| Crystal | Theory | Remark | Segregation energy referenced to the identical defect in bulk WSi2 (negative values favor segregation) [eV] |
|---|---|---|---|
| diffusion of the Si vacancy along the (114)[1-10] symmetric tilt grain boundary in C11b WSi2 | RPBE | not checked against measurements | -1.50 |